First-principles data

Task: estimate the r²SCAN+rVV10//rev-vdW-DF2 result for CH2CH_ads on iridium (111) (remark: the same calculation in rev-vdW-DF2 missed its lab check; some starts fell apart, so it may be short-lived).
Answer: formation energy referenced to gas-phase CH4 and H2 1.39 eV

Q: What does optB88-vdW//rev-vdW-DF2 give for the CH3CCHC(CH3)O adsorbate on the Al/Ni-terminated NiAl(110) facet (remark: the same calculation in rev-vdW-DF2 missed its lab check)?
A: The formation energy relative to CH4(g), H2O(g) and H2(g) is 4.55 eV.